Simulation summary

At the r2SCAN on HSE06 geometries level, Os on the Ga site ($\mathrm{Os_{Ga}}$) in gallium(III) phosphide (charge 0, spin 1/2, about C3v symmetry, nucleus: P with 1 Os at 2.27 Å and 3 Ga at 2.37 to 2.40 Å, 2.27 Å from the atom with the most spin, mean of 3 alike) (remark: the isotropic part lacks core polarization) shows an A$_{iso}$(³¹P) of -20.9 MHz and a dipolar ³¹P hyperfine coupling T (A∥ = A$_{iso}$ + 2T) of 5.06 MHz.

At the r2SCAN on HSE06 geometries level, Fe on the In site ($\mathrm{Fe_{In}}$) in indium(III) phosphide (charge -1, spin 2, about D2d symmetry, nucleus: P with 1 Fe at 2.43 Å and 3 In at 2.54 to 2.55 Å, 2.43 Å from the atom with the most spin, mean of 4 alike) (remark: the isotropic part lacks core polarization) shows an A$_{iso}$(³¹P) of 31.3 MHz and a dipolar ³¹P hyperfine coupling T (A∥ = A$_{iso}$ + 2T) of 2.24 MHz.